Simulation summary

## orthorhombic Br₃ClPdTl₂ (space group Amm2, No. 38), (010) surface, 20.2 Å thick layer
HISS results
ionization energy: 6.1 eV

## orthorhombic CdPbRb₂ (space group Cmcm, No. 63)
revPBE0 results
calculated max. energy gap near E_F: 0.505 eV
calculated energy gap between occupied and unoccupied states: 0.505 eV

## HfZr2Zn3 (space group P4/mmm), (110) surface, 7.0 Å film
SOGGA results
remark: doubtful: it includes the strain energy of another functional's geometry
surface formation energy: 2.0 J/m^2

## monoclinic Ag₉Ge₂IO₈ (space group C2/m, No. 12), Cl-for-O substitution (Cl(O)) (site 3 of 3), 1-in-16 replacement
r²SCAN results
lattice constant a: 18.14 angstrom
unit-cell parameter b: 6.712 angstrom
unit-cell edge length c: 5.790 angstrom
d_avg (doped site to nearest atom): 2.299 angstrom
volume change per atom: 2.065 %

## tetragonal CdCu₂S₄Si (space group I4̄2m, No. 121), (100) surface, 10.8 Å thick layer
DFT-LDA results
CBM depth below vacuum: 5.1 eV

## trigonal H₆LiRb₂Rh (space group P3̄m1, No. 164), neutral vacancy on the Rh sublattice (V(Rh)), 60 atoms/cell
r2SCAN+rVV10 results
cell spin magnetic moment: 3 μB
maximum site-projected spin moment: 0.339 μB

## tetragonal Cd₅SSe₄ (space group I4̄, No. 82), neutral interstitial Cu atom (Cuᵢ), 30-atom supercell, referenced to the pure elements
HSE results
remark: doubtful: it includes the strain energy of another functional's geometry
formation energy: 1.8 eV

## Y4Ir3Au (space group P4/mmm)
HSE results
incompressibility: 124 GPa

## AcTlSe2 (space group R-3m), (11-20) surface, 11.3 Å film
sX-LDA results
ionization energy: 4.4 eV

## Sc4Ru3Si (space group P4/mmm), (110) surface, 11.4 Å film
r²SCAN results
near-Fermi-level density of states (DOS, window half-width ≈ 0.2 eV): 0.554 states/eV per atom

## Al2SiO5 (space group Pnnm), H substituting for O (site 4 of 4), 1 in 20
RS-DDH results
calculated energy gap between occupied and unoccupied states: 3.786 eV
cell spin magnetic moment: 1 μB
maximum site-projected spin moment: 0.157 μB

## tetragonal AgBiCu₂F₈ (space group I422, No. 97), neutral vacancy on the F sublattice (V(F)), 24-atom supercell, referenced to the pure elements
r²SCAN results
formation energy: 3.8 eV

## hexagonal Mo₃Se₆Te₂W (space group P6̄m2, No. 187), neutral vacancy on the Se sublattice (V(Se)) (site 3 of 3), 36 atoms/cell
HSE results
calculated max. energy gap near E_F: 0.475 eV
calculated energy gap between occupied and unoccupied states: 0.475 eV

## trigonal Cr₂SbTe₆ (space group P3̄1m, No. 162)
GGA-PBEsol results
remark: not the ground state
incompressibility: 46 GPa

## trigonal HgS₃Zn₂ (space group P3m1, No. 156)
DFT-LDA results
incompressibility: 78 GPa

## Cs2ReFBr5 (space group I4mm)
HISS results
remark: not the ground state
calculated band gap: 3.6 eV

## monoclinic CGe₂Si₃Sn₂ (space group Pm, No. 6)
GFN1-xTB (tight binding) results
remark: doubtful: it includes the strain energy of another functional's geometry
excess enthalpy over a mechanical mixture of R3m Ge₄Si₃C and R3m Sn₄Si₃C: -137.5 meV/atom

## tetragonal NPtRhSr₂ (space group P4/mmm, No. 123)
HSE results
incompressibility: 79 GPa

## monoclinic Ga₄SSeTe₂ (space group Pm, No. 6)
rev-vdW-DF2 results
remark: doubtful: the gap is so narrow that the bands may be inverted
hole effective mass m_h* harmonically averaged over directions: 0.169 m₀

## tetragonal AtNTh (space group P4/nmm, No. 129)
r2SCAN+rVV10 results
electron effective mass m*: 0.76 m₀

## Ir2AuSi2 (space group I4/mmm), (101) surface, 6.9 Å film
PET-OMAD-S (machine-learned potential) results
surface formation energy: 2.0 J/m^2

## cubic CaF₆W (space group Fm3̄m, No. 225), (110) surface, 8.9 Å thick layer
r²SCAN results
CBM depth below vacuum: 3.2 eV

## MoPd8 (space group I4/mmm)
MEAM (force field) results
remark: without LO-TO splitting
highest Γ-point phonon frequency: 209 cm-1

## L10 FeNi (space group P4/mmm), (110) surface, 8.7 Å film
r²SCAN results
total magnetic moment per atom: 1.8 μB/atom

## tetragonal Al₅Sc₂Zr (space group I4/mmm, No. 139), neutral vacancy on the Zr sublattice (V(Zr)), 32 atoms/cell
r²SCAN results
average nearest-neighbor outward relaxation at the defect site: -0.070 angstrom
maximum host-atom displacement: 0.087 angstrom

## Fe4Co8InGa3 (space group Pm-3m)
PET-OMat-S (machine-learned potential) results
isotropic shear modulus μ (Hill approximation): 77.59 GPa
isotropic Young's modulus in the Voigt–Reuss–Hill (VRH) scheme: 203.7 GPa
maximum phonon frequency at Γ (simulation cell): 291.4 cm-1
excess enthalpy over a mechanical mixture of Fm3̄m FeCo₂Ga and Fm3̄m FeCo₂In: 7.788 meV/atom
polycrystalline Poisson's ratio ν (Hill average): 0.312
longitudinal wave speed c_L in a polycrystal: 5.707 km/s

## hexagonal Ni₅Si (space group P6̄2m, No. 189)
r²SCAN results
heat of formation: -0.2 eV per atom

## tetragonal PdPt₄Zn₅ (space group P4/mmm, No. 123)
GGA-PBEsol results
near-Fermi-level density of states (DOS, window half-width ≈ 0.2 eV): 0.221 states/eV per atom
isotropic shear modulus μ (Hill approximation): 70.87 GPa
isotropic Young's modulus in the Voigt–Reuss–Hill (VRH) scheme: 189.8 GPa
single-crystal elastic constant C11: 321.4 GPa
single-crystal elastic constant C12: 105.5 GPa
single-crystal elastic constant C13: 170.5 GPa

## tetragonal Pt₆WZn (space group P4/mmm, No. 123), neutral vacancy on the Pt sublattice (V(Pt)) (next to 8 Pt, 2 W and 2 Zn), 32 atoms/cell
r²SCAN results
near-Fermi-level density of states (DOS, window half-width ≈ 0.4 eV): 0.512 states/eV per atom

## trigonal Co₃Fe₃Ni₄ (space group P3m1, No. 156)
GGA-PBEsol results
near-Fermi-level density of states (DOS, window half-width ≈ 0.4 eV): 1.131 states/eV per atom
spin polarization near E_F: -37.93 %
maximum site-projected spin moment: 2.359 μB

## tetragonal Co₂Ge₂Lu (space group I4/mmm, No. 139), (100) surface, 3.9 Å thick layer
DFT-LDA results
near-Fermi-level density of states (DOS, window half-width ≈ 0.2 eV): 1.030 states/eV per atom

## monoclinic MoS₁₀Sn₄ (space group C2/m, No. 12), 2D sheet, 1L
r²SCAN results
remark: doubtful: the cells may differ in a second way, such as a distortion that only some of them made, so their differences needn't come from the stated change
E_vac − E_F: 6.4 eV